r2SCAN+rVV10 predicts that the band of the bend of CH bonded to two C and Zr (the 6th highest in wavenumber of 6 such; 3 modes per cell) at the reacting site after the step O-SiMe3* + ZrCp(NMe2)3 → O-Zr(C5H5)(NMe2)2* + SiMe3(NMe2) (earlier: SiMe3(NMe2) binds at O-H and loses NMe2 as HNMe2) on α-cristobalite SiO2(101) with 4.9 single silanols per nm² (1.6 nm² cell) (remark: not checked against measurements; the product may have lower forms) has an infrared intensity per cell for polarization perpendicular to the surface of 41 km/mol.